Formula & Space group & Method & CBM effective mass [mₑ] \\
\hline
LaTiO2N & P1 & r2SCAN & 1.00 \\
Cs6H2Br3Cl & C2/m & r2SCAN+rVV10 & 0.80 \\
In6PoO12 & R-3 & r2SCAN & 0.21 \\
EuAl2As2O7 & R32 & r2SCAN & 1.40 \\